First-principles data

We ran DFT-r2SCAN on a dangling bond on an N atom bonded to two Ga atoms and one Al atom close to the Al₀.₂₅Ga₀.₇₅N(0001)/Al₂O₃ interface (N-face Al₀.₂₅Ga₀.₇₅N(0001̄)/Al₂O₃, interface no. 2, 1.3 Å on the Al₀.₂₅Ga₀.₇₅N side) (remark: one site in one model; shallow levels aren't counted) and found that its most stable defect charge state with the Fermi energy at the valence-band maximum of Al₀.₂₅Ga₀.₇₅N is 0.00 e and its stable charge state at the CBM of Al₀.₂₅Ga₀.₇₅N is -1 e.
We ran TASK on a near-interface Ga dangling bond with three N back-bonds at SiO₂ on both polar faces of Al₀.₂₅Ga₀.₇₅N (site in Al₀.₂₅Ga₀.₇₅N, distance to interface 1 = 0.6 Å, Al₀.₂₅Ga₀.₇₅N(0001) metal face next to SiO₂) (remark: one site in one model; shallow levels aren't counted) and found that its most stable defect charge state with the Fermi energy at the valence-band maximum of Al₀.₂₅Ga₀.₇₅N is 1 e and its stable charge state at the CBM of Al₀.₂₅Ga₀.₇₅N is -1 e.
We ran TASK on interstitial H near the interface of Si₃N₄ on the polar faces of Al₀.₂₅Ga₀.₇₅N (3.6 Å into the Al0.25Ga0.75N from interface 1, the metal face, (0001), of Al0.25Ga0.75N against Si3N4, bonded to 1 N at charge +1, bonded to 1 Al + 2 Ga at charge -1) (remark: one site in one model; shallow levels aren't counted; its depth differs with its charge) and found that its most stable defect charge state with the Fermi energy at the valence-band maximum of Al₀.₂₅Ga₀.₇₅N is 1 e and its stable charge state at the CBM of Al₀.₂₅Ga₀.₇₅N is -1 e.